Calculated properties

[ωB97M-V/SMD//B3LYP-D4] Si-Ge bond-breaking step in wet etching of SiGe (modeled by the Si(OH)₃-Ge(SiH₃)₃ cluster) by liquid water, associative mechanism, in pure water, 3 extra water molecules treated explicitly (remark: this method missed its lab check; in ωB97M-V/SMD it lies below a neighboring minimum, so is no barrier from that side): activation free energy from the separated reactants to the first transition state (Si–O bond formation) at 25 °C = 52.7 kJ mol⁻¹, Gibbs free energy change at 25 °C from the isolated reactants to the third transition state (transfer of hydrogen) = 30.0 kJ mol⁻¹
[PBE0-D3(BJ)/SMD//B3LYP-D4] Ge–Si bond cleavage in Ge(SiH₃)₃-SiH₃ (a cluster model of SiGe) by NH₂O⁻ in aqueous solution, 3 more waters included explicitly, 1 mol dm⁻³ etchant, proceeds directly with no adduct (remark: this method missed its lab check; no saddle was found, so a constrained structure stands in for it): Gibbs free energy of the first transition state (Ge-O bond formation and Ge-Si bond cleavage) relative to the separated reactants at 25 °C = 152.2 kJ mol⁻¹
[PBE0-D3(BJ)/SMD//B3LYP-D4] aqueous H₂O₂/HCl oxidation of the Si-H bond, with Si(SiH₃)F₂-H as a cluster model of silicon, +3 explicit H2O, [preassociated etchant] = 1 M, stepwise oxidation (remark: this method missed its lab check; in ωB97M-V/SMD it lies below a neighboring minimum, so is no barrier from that side): G_rel of the Si–O bond-forming, H-transfer transition state TS1 (25 °C, zero at separated reactants) = 45.7 kJ mol⁻¹
[PBE0-D3(BJ)/SMD//B3LYP-D4] breaking of the Hf-O bond by H₃PO₄(aq) in hafnium silicate modeled as the cluster HfF₃-OSi(OH)₃, microsolvated by 3 extra waters, 1 mol/L etchant, metal binds the entering ligand first (remark: this method missed its lab check; includes the metal's uptake of water; the metal may hold too few waters; forms with a further bridge, which can be much lower, were left out): activation free energy from the separated reactants to the first transition state (Hf–O bond formation) at 25 °C = -36.6 kJ mol⁻¹, free-energy difference at 25 °C (first intermediate, with the bond intact and a non-water entering group attached to the metal, minus separated reactants) = -50.5 kJ mol⁻¹
[ωB97M-V/SMD//B3LYP-D4] cleavage of the Y–O bond by aqueous F⁻ in the Y(OH)₂(H₂O)-OY(OH)₂(H₂O) cluster model of Y₂O₃, microsolvated by 3 extra waters, 1 mol/L etchant, metal binds the entering ligand first (remark: this method missed its lab check; includes the metal's uptake of water; the metal may hold too few waters; forms with a further bridge, which can be much lower, were left out): activation free energy from the separated reactants to the first transition state (Y–F bond formation) at 25 °C = -31.0 kJ mol⁻¹, product-complex free energy at 25 °C, referenced to the free reactants = -48.4 kJ mol⁻¹
[DLPNO-CCSD(T)/CBS//B3LYP-D4 plus ωB97M-V/SMD solvation] the aqueous cleavage of the Si-N bond of SiF2-NH in the ring SiF2NH(SiH2NH) (a cluster model of silicon nitride) by HF2⁻, 3 further explicit waters, etchant at 1 mol/L, associative path (remark: this method missed its lab check; in ωB97M-V/SMD it lies below a neighboring minimum, so is no barrier from that side): activation free energy from the separated reactants to the first transition state (Si–F bond formation) at 25 °C = 29.6 kJ mol⁻¹
[ωB97M-V/C-PCM//B3LYP-D4] the aqueous cleavage of the Si-O bond of Si-OH at a bridgehead of the cage Si(OSiH2O)3SiH (a cluster model of SiO2) by acid hydrolysis with H3O⁺, 3 further explicit waters, etchant at 1 mol/L, associative path (remark: this method missed its lab check; in ωB97M-V/SMD it lies below a neighboring minimum, so is no barrier from that side; probably too high, as the hydronium must stay beside the bond): G_rel of the Si–O bond-forming, H-transfer transition state TS1 (25 °C, zero at separated reactants) = 84.3 kJ mol⁻¹, free-energy change from the separated reactants to the second transition state (Si–O bond scission accompanied by hydrogen transfer) at 25 °C = 86.1 kJ mol⁻¹
[ωB97M-V/C-PCM//B3LYP-D4] aqueous oxidation of the Si-H bond of Si(SiH₃)F₂-H (a cluster model of silicon) by peracetic acid with HF, +3 explicit H2O, [preassociated etchant] = 1 M, stepwise oxidation (remark: this method missed its lab check; in ωB97M-V/SMD it lies below a neighboring minimum, so is no barrier from that side): Gibbs activation energy ΔG‡ of TS1 measured from the separate reactants (3 H transfers with formation of the Si-O bond, 25 °C) = 43.0 kJ mol⁻¹
[r2SCAN-D4/SMD//B3LYP-D4] Si–O bond cleavage in Si(OSiH₃)(OH)F-OSiH₃ (a cluster model of SiO₂) by aqueous F⁻ in the presence of NH₄⁺, associative reaction path, 1 M etchant as a preformed complex, 3 added explicit waters (remark: this method missed its lab check; in ωB97M-V/SMD it lies below a neighboring minimum, so is no barrier from that side): activation free energy from the separated reactants to the first transition state (Si–F bond formation) at 25 °C = 14.5 kJ mol⁻¹, Gibbs energy ΔG at 25 °C of transition state 2 (2 hydrogen transfers) referenced to infinitely separated reactants = 45.8 kJ mol⁻¹
[PBE0-D3(BJ)/SMD//B3LYP-D4] HO₂⁻ attack on the Ta-N bond of TaO(OH)₂-NHTaO(OH)₂ in water, with the O-O bond of HO₂⁻ kept intact (cluster model of an oxidised Ta nitride surface), microsolvated by 3 extra waters, 1 mol/L etchant, metal binds the entering ligand first (remark: this method missed its lab check; includes the metal's uptake of water; the metal may hold too few waters; forms with a further bridge, which can be much lower, were left out): activation free energy from the separated reactants to the first transition state (Ta–O bond formation) at 25 °C = -121.7 kJ mol⁻¹, free-energy difference at 25 °C (first intermediate, with the bond intact and a non-water entering group attached to the metal, minus separated reactants) = -140.1 kJ mol⁻¹, Gibbs energy ΔG of transition state 2 (transfer of hydrogen) relative to the infinitely separated reactants at 25 °C = -130.9 kJ mol⁻¹, ΔG of the second intermediate vs. separated reactants (bond intact, new ligand other than H2O on the metal, 25 °C) = -162.2 kJ mol⁻¹, free energy of intermediate 3 with respect to the isolated reactants at 25 °C (bond not yet cleaved, metal bearing a new group other than water) = -179.3 kJ mol⁻¹
[PBE0-D3(BJ)/SMD//B3LYP-D4] oxidation of the Ge–Si bond in the SiGe cluster model GeH₂(OH)-SiH₃ by H₂SO₅ in aqueous solution, +3 explicit H2O, [preassociated etchant] = 1 M, stepwise oxidation (remark: this method missed its lab check; in ωB97M-V/SMD it lies below a neighboring minimum, so is no barrier from that side): Gibbs activation energy ΔG‡ of TS1 measured from the separate reactants (2 H transfers with formation of the Si-O bond, 25 °C) = 62.7 kJ mol⁻¹
[PBE0-D3(BJ)/SMD//B3LYP-D4] the aqueous cleavage of the Sn-O bond of Sn(CH3)2(OH)-OSn(OH)2CH3 (a cluster model of a tin-oxo resist) by HCl, 3 further explicit waters, etchant at 1 mol/L, its parts already together, a path on which the metal first binds the new group (remark: this method missed its lab check; the vibrations don't confirm a saddle; includes the metal's uptake of water; the metal may hold too few waters; forms with a further bridge, which can be much lower, were left out): activation free energy from the separated reactants to the first transition state (Sn–Cl bond formation) at 25 °C = -22.1 kJ mol⁻¹
[ωB97M-V/SMD//B3LYP-D4] the aqueous oxidation of the Si-Si bond of Si(SiH3)F2-SiH3 (a cluster model of silicon) by HO2⁻, 4 further explicit waters, etchant at 1 mol/L, multistep oxidation (remark: this method missed its lab check; no saddle was found, so a constrained structure stands in for it; in ωB97M-V/SMD it lies below a neighboring minimum, so is no barrier from that side): activation free energy from the separated reactants to the first transition state (Si–O bond formation) at 25 °C = 16.5 kJ mol⁻¹
[LC-ωPBE-D3(BJ)/SMD//B3LYP-D4] aqueous oxidation of the Si-Si bond of SiF3-SiH2BH3⁻ (a cluster model of boron-doped silicon) by peracetic acid, with 3 extra water molecules treated explicitly, 1 mol L⁻¹ etchant, oxidation via a multistep mechanism (remark: this method missed its lab check; in ωB97M-V/SMD it lies below a neighboring minimum, so is no barrier from that side): G_rel of the Si–O bond-forming, H-transfer transition state TS1 (25 °C, zero at separated reactants) = 49.7 kJ mol⁻¹
[DLPNO-CCSD(T)/CBS//B3LYP-D4 plus ωB97M-V/SMD solvation] hydrolysis of the Si–H bond of the silicon cluster model SiH(SiH₃)F-H in water, associative mechanism, in pure water, 3 extra water molecules treated explicitly (remark: this method missed its lab check; in ωB97M-V/SMD it lies below a neighboring minimum, so is no barrier from that side): Gibbs activation energy ΔG‡ of TS1 measured from the separate reactants (2 H transfers with formation of the Si-O bond, 25 °C) = 81.4 kJ mol⁻¹
[r2SCAN-D4/SMD//B3LYP-D4] aqueous cleavage of the Ge-Ge bond of GeH2-Ge on an edge of a ten-atom cage cut from germanium and capped with H, as on a (100) face (a cluster model of germanium) by water, direct reaction in pure water with 3 more waters included explicitly, no intermediate adduct (remark: this method missed its lab check; no saddle was found, so a constrained structure stands in for it): Gibbs free energy of TS1 (Ge–O formation, Ge–Ge cleavage and H transfer) relative to the separated reactants at 25 °C = 159.3 kJ mol⁻¹